DFT results

When CNTi2V2 in C2/m, monoclinic is calculated with GGA-PBEsol, the closest atom–atom distance is 1.978 Å.

When In3AlP2As2 in R3m is calculated with rVV10, the calculated energy of the lowest unoccupied state relative to the highest occupied state is 0.107 eV.

We ran GGA-PBEsol on a (110) slab of tetrataenite (FeNi) (slab thickness = 7.0 Å) and found that its total magnetic moment per atom is 1.7 μB/atom.

When a neutral B vacancy defect (site 3 of 3) in Al2B3N5 in R3m, rhombohedral (supercell of 40 atoms) is calculated with LDA, the max. atomic spin moment ms is 0.201 μB.

When a free-standing 2D crystal of Bi3Se4 in R-3m, rhombohedral (1 monolayer) is calculated with GGA-PBE, the density of states within about 0.2 eV of the Fermi energy is 0.334 states/eV per atom.

We ran MACE-MPA-0 (machine-learned potential) on P substituting for O (next to 3 Cd and 3 Mg) in CdMg2O3 in P-3m1, trigonal (site fraction 1/12) and found that its substitutional energy is 5.6 eV.

In the lab, GaSe (phase not stated) shows an electron affinity of 3.35 eV. When a sheet of GaSe in P-6m2 (4 layers) is calculated with HSE06@PBE, the electron affinity is 3.8 eV.

When AlAsMn2 (100) in P21, monoclinic (slab thickness = 14.1 Å) is calculated with LDA, the workfunction is 4.3 eV.

When CN2Ti2V in P-3m1, trigonal is calculated with vdW-DF-cx (remark: doubtful: it includes the strain energy of another functional's geometry), the E_f is -1.6 eV/atom.

We ran GGA-PBEsol on CuPSiZr (100) in P4/nmm, tetragonal (slab thickness = 3.6 Å) and found that its average distance from each atom to its closest neighbor is 2.370 Å, its extent of the slab's atomic coordinates along the surface normal is 2.792 Å and its closest atom–atom distance is 2.275 Å.

When As5Mo2PTa2W2 in Cm, monoclinic is calculated with LDA, the density of states within about 0.4 eV of the Fermi energy is 0.452 states/eV per atom and the formation energy referenced to the Amm2 phases of TaWMoP3 and TaWMoAs3 is 9.124 meV per atom.

We ran GGA-PBEsol on CoOSZn (11-20) in P3m1, trigonal (slab thickness = 6.9 Å) and found that its IP is 5.1 eV.

We ran LDA on C5Si in P3m1, trigonal ((0001) biaxial strain ε = +0.75% (a {111} plane of the underlying cubic structure)) and found that its calculated largest energy gap near the Fermi level is 1.270 eV and its calculated energy of the lowest unoccupied state relative to the highest occupied state is 1.270 eV.

When I substituting for Te (site 2 of 3) in W4Se5Te3 in P3m1 (1 in 9) is calculated with vdW-DF-cx, the calculated largest energy gap near the Fermi level is 0.494 eV and the calculated energy of the lowest unoccupied state relative to the highest occupied state is 0.000 eV.

When Pt5S2Se8 in C2/m, monoclinic is calculated with optB88-vdW, the density of states within about 0.4 eV of the Fermi energy is 0.196 states/eV per atom.

When Pb substituting for Al (site 1 of 4) in Al4As4BSb in P1, triclinic (site fraction 1/12) is calculated with GGA-PBEsol, the substitutional energy is 1.7 eV.

We ran GGA-PBEsol on a neutral Ta vacancy defect (site 2 of 3) in AlC4SiTa6 in P-6m2, hexagonal (supercell of 48 atoms) and found that its avg. 1NN radial relaxation around the defect (+ outward, − inward) is -0.003 Å and its maximum host-atom displacement is 0.108 Å.

We ran PBEsol+D3(BJ) on the (110) surface of tetragonal GeS2 in I-42d (7.9 Å film) and found that its IP is 6.3 eV.

When Pb substituting for Al in AlAs2Ga3Sb2 in P-4m2, tetragonal (site fraction 1/4) is calculated with r²SCAN (remark: doubtful: it includes the strain energy of another functional's geometry), the substitutional energy is 1.5 eV.

When Co substituting for Ru in hcp Ru in P63/mmc (6.25% Co) is calculated with GGA-PBE, the density of states within about 0.4 eV of the Fermi energy is 0.926 states/eV per atom.

We ran PET-OMAD-S (machine-learned potential) on CdPb3Se4 in Pm-3m and found that its B0 is 51 GPa.

In the lab, Al (Fm-3m) shows a mean surface energy of 1.14 J/m² (at 23-32% of melting temperature, possibly oxidized surface, void annealing). When Al (111) (slab thickness = 20.9 Å) is calculated with MEAM (force field), the surface energy is 0.6 J m⁻².

We ran GGA-PBEsol on the (0001) surface of InGaO3 in R-3 (18.8 Å film) and found that its surface energy is 1.2 J m⁻².

We ran GGA-PBEsol on Ti2CN in C2/m and found that its volume per atom is 10 Å^3/atom.